At the PET-OMat-S (machine-learned potential) level, NbCu4 (I4/m, No. 87) shows a formation energy of 0.13 eV/atom.

According to TASK, CaZrO3 (Amm2, No. 38) (in the PbZrO3 lattice) has a median energy of optical transitions of 9.695 eV.